{"formula": "Br2 Fe1", "case": "2D slab", "xc": "DFT-PBE", "calculated band gap [eV]": 0.0}